| Crystal | System | Method | Result |
|---|---|---|---|
| gaseous BBr3(CO)⁻ | doublet, anion of: tribromo(carbonyl)boron | ωB97X-D3(BJ) | shortest B-Br distance (center to ligand) 2.018 Å; longest B-Br distance (center to ligand) 2.026 Å; B-C distance 1.622 Å; smallest Br-B-Br angle 110 degrees; largest Br-B-Br angle 111 degrees; smallest Br-B-C angle 107 degrees |
| gaseous BBr2I⁺ | doublet, cation of: dibromoiodoborane | ωB97X-D3(BJ) | shortest B-Br distance (center to ligand) 1.824 Å; longest B-Br distance (center to ligand) 1.884 Å; B-I distance 2.149 Å; Br-B-Br angle 133 degrees; smallest Br-B-I angle 99 degrees; largest Br-B-I angle 129 degrees |
| gaseous BBr3(OH2) | - | PBE0-D3(BJ) | shortest B-Br distance (centre to ligand) 1.954 Å; longest B-Br distance (centre to ligand) 1.989 Å; B-O distance (centre to ligand) 1.629 Å; intrinsic atomic orbital charge on the central B 0.04 e; Bader charge on the central B 1.67 e |
| gaseous BBr2(SH)⁺ | doublet, cation of: dibromo(sulfanyl)borane | ωB97X-D3(BJ) | shortest B-Br distance (center to ligand) 1.826 Å; longest B-Br distance (center to ligand) 1.882 Å; B-S distance 1.876 Å; Br-B-Br angle 132 degrees; smallest Br-B-S angle 100 degrees; largest Br-B-S angle 128 degrees |
| gaseous BBr3(NCMe)⁺ | doublet, cation of: (acetonitrile)tribromoboron | ωB97X-D3(BJ) | shortest B-Br distance (center to ligand) 1.909 Å; longest B-Br distance (center to ligand) 2.024 Å; B-N distance 1.529 Å; smallest Br-B-Br angle 87 degrees; largest Br-B-Br angle 118 degrees; smallest Br-B-N angle 110 degrees |